Calculated properties

formula & system & theory & d$_{min}$(H_molecule–C_inhibitor) [Å] & precursor Ru height above the top non-hydrogen atom of the undisturbed layer [Å] & net charge of the adsorbed molecule by Bader charge analysis [e] \\
\hline
bare TiN(100) slab & bis(ethylcyclopentadienyl)ruthenium adsorbed on a full inhibitor layer of benzotriazole (bound by benzotriazole → C6H4N3* + ½ H2; 5.0 per nm²), less one molecule per cell,, 1.78 nm² supercell & r²SCAN+rVV10 & 2.67 & 2.9 & 0.00 \\